Computed values

Task: estimate the HSE06 ΔSCF on r2SCAN+rVV10 geometries result for a surface Ge atom (bonded to H and 3 Ge; 0.5 Å below the adsorbate-free surface's top heavy atom) beside reacted H2Se (split into HSe (on Ge) and H (on Ge)) on bare Ge(100) slab with p(2×2) dimer buckling (coverage 0.78 per nm²) (remark: its lab check passed, but had no case like this; a 3p hole stands in for the 3d one; other products may be lower).
Answer: binding energy Eb of the germanium 3d5/2 level with respect to the vacuum level of the surface without adsorbates (calibrated to one measured line) 34.09 eV and Ge 3d5/2 chemical shift referenced to the substrate's own Ge 3d5/2 line 0.26 eV

Task: estimate the HSE06 ΔSCF on r2SCAN+rVV10 geometries result for a Ge atom (in Cl3Ge; bonded to 3 Cl, and to 3 O of the surface) of reacted GeCl4 (split into Cl3Ge (on Hf and O) and Cl (on Hf)) on (-111)-oriented monoclinic HfO2 after surface hydroxylation (2.3 × 10¹⁴ terminal and 2.3 × 10¹⁴ bridging OH groups/cm²) (coverage 0.76 per nm²) (remark: its lab check passed, but had no case like this; a 3p hole stands in for the 3d one; other products may be lower).
Answer: binding energy Eb of the germanium 3d5/2 level with respect to the vacuum level of the surface without adsorbates (calibrated to one measured line) 36.99 eV

Task: estimate the PBEsol ΔSCF on r2SCAN+rVV10 geometries result for a Ge atom (in C10H28GeO2SbSi2; bonded to 2 O and Sb, and to O of the surface) of the adsorbed product of the step O-Ge(OEt)3* + Sb(SiMe3)3 → O-Ge(OEt)2(Sb(SiMe3)2)* + SiMe3(OEt) (earlier: Ge(OEt)4 binds at O-H and loses OEt as EtOH) on hydroxylated α-cristobalite SiO2(101) (single silanols, 4.9 OH/nm²) (coverage 0.61 per nm²) (remark: its lab check passed, but had no case like this; a 3p hole stands in for the 3d one; the product may have lower forms; less sure, as electrons probably drifted into a level that the hole pulls down).
Answer: binding energy Eb of the germanium 3d5/2 level with respect to the vacuum level of the surface without adsorbates (calibrated to one measured line) 36.89 eV

Q: What does r2SCAN ΔSCF on r2SCAN+rVV10 geometries give for a surface Ge atom (bonded to 2 Ge and Si, and to O and Ru of the adsorbate; 2.7 Å below the adsorbate-free surface's top heavy atom) beside reacted RuO4 (split into ORu (on Ge and Si), 2 × O (on Ge and Si) and O (on Si)) on (100)-oriented Si0.5Ge0.5 with a bare surface (tilted dimers, p(2×2) superstructure) (coverage 0.82 per nm²) (remark: its lab check passed, but had no case like this; one random arrangement of the alloy; a 3p hole stands in for the 3d one; other products may be lower)?
A: The binding energy Eb of the germanium 3d5/2 level with respect to the vacuum level of the surface without adsorbates (calibrated to one measured line) is 34.48 eV, the Ge 3d5/2 chemical shift referenced to the substrate's own Ge 3d5/2 line is 0.57 eV, the ΔBE_initial(Ge 3d5/2) vs. substrate peak is 0.57 eV and the final-state component of the Ge 3d5/2 CLS (referenced to the substrate line) is 0.00 eV.

Q: What does RPBE ΔSCF on r2SCAN+rVV10 geometries give for a Ge atom (in GeH; bonded to H, and to 3 Pt of the surface) of reacted GeH4 (split into GeH (on Pt) and 3 × H (on Pt)) on bare Pt(111) (coverage 0.94 per nm²) (remark: its lab check passed, but had no case like this; a 3p hole stands in for the 3d one; other products may be lower)?
A: The Ge 3d5/2 core-level binding energy relative to EF (calibrated against one experimental peak) is 29.52 eV.

Task: estimate the r2SCAN ΔSCF on r2SCAN+rVV10 geometries result for a Ge atom (in GeH; bonded to H, and to 3 Pd of the surface) of reacted GeH4 (split into GeH (on Pd) and 3 × H (on Pd)) on adsorbate-free Pd(111) (coverage 0.95 per nm²) (remark: its lab check passed, but had no case like this; a 3p hole stands in for the 3d one; other products may be lower).
Answer: Ge 3d5/2 core-level binding energy relative to EF (calibrated against one experimental peak) 29.15 eV